BaAl4Sb2O12 [I4/m, no. 87], temperature: 600 K by r2SCAN -> phonon frequency below which 50% of the heat is carried for a grain size of 100 nm 92 cm^-1, phonon frequency below which 90% of the heat is carried for a grain size of 100 nm 349 cm^-1
Nd2NiMnO6 [P21/c, no. 14], temperature: 600 K by r2SCAN+U -> phonon frequency below which 50% of the heat is carried for a grain size of 100 nm 68 cm^-1, phonon frequency below which 90% of the heat is carried for a grain size of 100 nm 248 cm^-1
InSbO4 [Cmmm], at 300 K by r2SCAN -> phonon frequency below which 50% of the heat is carried for a grain size of 100 nm 129 cm^-1, phonon frequency below which 90% of the heat is carried for a grain size of 100 nm 270 cm^-1
Sr7Ru4O19 [C2/m, no. 12], temperature: 300 K by r2SCAN -> phonon frequency below which 50% of the heat is carried for a grain size of 100 nm 58 cm^-1, phonon frequency below which 90% of the heat is carried for a grain size of 100 nm 280 cm^-1
GeNb2O6 [Cc, no. 9], temperature: 600 K by r2SCAN -> phonon frequency below which 50% of the heat is carried for a grain size of 100 nm 64 cm^-1, phonon frequency below which 90% of the heat is carried for a grain size of 100 nm 318 cm^-1
SrY2O4 [Fd-3m], at 300 K by r2SCAN -> phonon frequency below which 50% of the heat is carried for a grain size of 100 nm 75 cm^-1, phonon frequency below which 90% of the heat is carried for a grain size of 100 nm 196 cm^-1
Ba3Rh2MoO9 [P63/mmc, no. 194], temperature: 600 K by r2SCAN -> phonon frequency below which 50% of the heat is carried for a grain size of 100 nm 68 cm^-1, phonon frequency below which 90% of the heat is carried for a grain size of 100 nm 245 cm^-1
KGdTe4 [P4/nbm], at 600 K by r2SCAN+rVV10 -> phonon frequency below which 50% of the heat is carried for a grain size of 100 nm 39 cm^-1, phonon frequency below which 90% of the heat is carried for a grain size of 100 nm 86 cm^-1
Li2GeO3 (lithium metagermanate) [Cmc21, no. 36], temperature: 600 K by r2SCAN -> phonon frequency below which 50% of the heat is carried for a grain size of 100 nm 97 cm^-1, phonon frequency below which 90% of the heat is carried for a grain size of 100 nm 307 cm^-1
Sr3YIrO6 [R-3c], at 600 K by r2SCAN -> phonon frequency below which 50% of the heat is carried for a grain size of 100 nm 79 cm^-1, phonon frequency below which 90% of the heat is carried for a grain size of 100 nm 195 cm^-1
spinel mercury chromium sulfide, temperature: 600 K by r2SCAN -> phonon frequency below which 50% of the heat is carried for a grain size of 100 nm 134 cm^-1, phonon frequency below which 90% of the heat is carried for a grain size of 100 nm 212 cm^-1
CdIn2SiAs4 [I-42m, no. 121], temperature: 300 K by r2SCAN+rVV10 -> phonon frequency below which 50% of the heat is carried for a grain size of 100 nm 50 cm^-1, phonon frequency below which 90% of the heat is carried for a grain size of 100 nm 111 cm^-1
Rb3P6N11 [P4132, no. 213], temperature: 600 K by r2SCAN -> phonon frequency below which 50% of the heat is carried for a grain size of 100 nm 171 cm^-1, phonon frequency below which 90% of the heat is carried for a grain size of 100 nm 764 cm^-1
ZnTeO4 [P2/c], at 300 K by r2SCAN -> phonon frequency below which 50% of the heat is carried for a grain size of 100 nm 90 cm^-1, phonon frequency below which 90% of the heat is carried for a grain size of 100 nm 362 cm^-1
MnCrSnO6 [P42nm, no. 102], temperature: 300 K by r2SCAN+U -> phonon frequency below which 50% of the heat is carried for a grain size of 100 nm 122 cm^-1, phonon frequency below which 90% of the heat is carried for a grain size of 100 nm 290 cm^-1
Sr5CaTe6 [C2/m], at 600 K by r2SCAN+rVV10 -> phonon frequency below which 50% of the heat is carried for a grain size of 100 nm 57 cm^-1, phonon frequency below which 90% of the heat is carried for a grain size of 100 nm 90 cm^-1